Calculated properties

Zn on Si's site near the interface of pseudomorphic Si0.75Ge0.25 on Si(001), 2.0 Å into the Si from interface 1, at a site bonded to 4 Si | TASK (remark: one site in one model; shallow levels aren't counted) | equilibrium charge state with E$_{F}$ = E$_{VBM}$ of Si$_{0.75}$Ge$_{0.25}$ -1 e | stable charge q at the Si$_{0.75}$Ge$_{0.25}$ conduction-band edge Fermi level position -2 e